DFT results

When the (110) surface plane of Er4MgCo in F-43m, #216 (NM calculation) is calculated with r2SCAN, the surface energy γ is 1.19 J m-2.
When Li2Ti3VN6 in Pm, #6 is calculated with r2SCAN, the maximum local magnetic moment is 0.36 μ_B, the saturation magnetization is 0.00 T and the FM stabilisation energy against the most favourable competing order is -33 meV per magnetic atom.
We ran r2SCAN on Na3Os2Sb5 in R-3m, #166 and found that its enthalpy of formation is -0.06 eV atom⁻¹.
We ran r2SCAN on ScGaHfO5 in P2/m, #10 and found that its crystallographic density D_x is 6.09 g/cc, its signed distance to the hull of all other phases (positive above) is 28 meV atom⁻¹ and its atomization energy per atom is 6.68 eV atom⁻¹.
When zinc phosphate in P-1, #2 is calculated with HSE06, the calculated band gap is 5.20 eV.
When LaRuF7 in P2_12_12_1, #19 is calculated with r2SCAN+rVV10, the enthalpy of formation is -3.07 eV atom⁻¹.
When Co4Rh5Pt in Amm2, #38 is calculated with r2SCAN, the enthalpy of formation is -0.01 eV atom⁻¹.
We ran r2SCAN+rVV10 on V3Tc2MnRu2 in Fmmm and found that its maximum local magnetic moment is 3.33 μ_B, its saturation magnetization is 0.39 T, its spin polarization ratio at the Fermi energy (absolute value) is 37 % and its FM stabilisation energy against the most favourable competing order is 144.4 meV per magnetic atom.